Simulation summary

Formula & Space group & System & Theory & Remark & Result \\
\hline
tetragonal dititanium carbide & I4$_1$/amd & vanadium-for-Ti substitution, 1 in 16 & vdW-DF-cx & - & density of states N(E) averaged over approximately E$_F$ ± 0.4 eV 0.574 states/eV per atom \\
rhombohedral PtNiO$_2$ & R$\bar{3}$m & (11$\bar{2}$0) surface plane, 8.5 Å film & N12 & not the ground state; doubtful: it includes the strain energy of another functional's geometry & surface energy γ 1.13 J/m2 \\
LaScP & I4/mmm & (100) surface, 6.3 Å film & GGA-PBEsol & - & density of states N(E) averaged over approximately E$_F$ ± 0.2 eV 1.198 states/eV per atom \\
tetragonal Fe$_4$Pt$_3$Ni & P4/mmm & (110) surface plane, 9.4 Å film & HSEsol & - & density of states N(E) averaged over approximately E$_F$ ± 0.2 eV 0.361 states/eV per atom; spin polarization P close to the Fermi level -38.11 %; maximum spin magnetic moment on a single atom 3.574 μB \\